First-principles data

formula, symmetry, system, functional, remark, result
4H-SiC, P63mc, "La migration by the interstitial mechanism, path: the lowest for long-range travel within one plane, charge +3", DFT (PBEsol), not checked against measurements, migration barrier 2.37 eV; migration volume (positive if pressure raises the barrier) -2.1 Å³; slope of the migration barrier with tensile biaxial strain in the (001) plane 17 meV/%; slope of the migration barrier with tensile strain under uniaxial stress along [100] (minimum over orientations) -89 meV/%; slope of the migration barrier with tensile strain under uniaxial stress along [100] (maximum over orientations) 197 meV/%
Al1 C1 Ti2, P6_3/mmc, "vacancy-mediated Ag diffusion, substitutional on the Al site, paired with V_Al", RPBE on r2SCAN geometries, not checked against measurements; activation energies built on it missed their lab check, migration barrier (within the (001) plane) 0.83 eV; top of the highest hop in which the guest moves (above the lowest guest-vacancy pair) 0.33 eV